We ran HSE06 on a Si atom (bonded to 2 O at 1.64 to 1.65 Å and 2 Si at 2.32 to 2.35 Å; 0.6 Å from the defect's centre; 0.9 Å into the Si from the interface) at a regular Si-Si bond with added F (charge 0; spin moment 1 μB; 0.5 Å into the Si from the interface) in a stack of Si(001)–SiO2 interface model 3 (remark: one small model of the interface; the passivant doesn't stay bonded at the defect; the named bond stays whole, and another breaks) and found that its ground-state intrinsic atomic orbital (IAO) charge on the silicon atom is 1.04 e.